Calculated properties

- amorphous InGaZnO₄ generated with a cooling rate of 270 K/ps, O atom (neighbours Ga at 1.91 Å (which has 4 O), Zn at 1.94 Å (3 O), Zn at 2.02 Å (3 O), Zn at 2.21 Å (6 O); 3.03 Å from the defect) at an O vacancy (charge 0; the missing O was bonded to 1 In, 1 Ga and 2 Zn; nearest metals Ga at 1.5 Å, In at 1.9 Å, Zn at 2.2 Å, Zn at 2.5 Å and In at 3.5 Å): LAK ΔSCF on r2SCAN geometries (remark: not checked against measurements; a learned potential made the glass) core-level O 1s binding-energy shift (relative to its element's mean in the defect-free film) 0.52 eV
- clean Al(111), O atom (bonded to 3 Al of the surface; one of 3 alike) of reacted O3 (split into 3 × O (on Al)), coverage 0.91 per nm²: RPBE ΔSCF on r2SCAN+rVV10 geometries (remark: not checked against measurements; other products may be lower) core-level O 1s binding-energy shift (relative to O bonded to O in gaseous O3, after adding the adsorbate-free surface's work function) -6.57 eV
- Si(001)/SiO₂/Al₂O₃ stack, O atom (bonded to 2 Si at 1.63 to 1.65 Å with an angle of 150°; 1.7 Å from the defect's centre; 0.1 Å into the amorphous SiO2 from the Si/SiO2 interface at the channel's lower face) at a Si dangling bond (backed by two Si and one O) (charge 0; spin moment 1 μB; 0.5 Å into the Si from the Si/SiO2 interface at the channel's lower face) in a stack: PBEsol ΔSCF on HSE06 geometries (remark: atoms' shifts narrowly missed their lab check; one small model of the interface; the mean of any spin-split line) core-level O 1s binding-energy shift (relative to the same atom without the defect) -0.06 eV
- amorphous mixed oxide of indium, gallium and zinc in the atomic proportions 1:1:4, O atom (of a hydroxyl; neighbours Ga at 1.99 Å (which has 5 O), Zn at 2.01 Å (4 O), Zn at 2.18 Å (5 O); H at 0.979 Å; 0.98 Å from the defect) at interstitial H (charge +1; as a hydroxyl; nearest metals Zn at 2.4 Å, Ga at 2.5 Å, Zn at 2.7 Å, Zn at 2.7 Å and Zn at 2.7 Å): LAK ΔSCF on r2SCAN geometries (remark: a learned potential made the glass; includes a lasting rearrangement of the glass; without the cell's charged background, about 0.2 eV higher per unit of positive charge) core-level O 1s binding-energy shift (relative to its element's mean in the defect-free film) 1.63 eV